DFT results

CdZnTe2 in Pmm2; DFT-r2SCAN (remark: without LO-TO splitting); highest zone-center phonon frequency: 188 cm⁻¹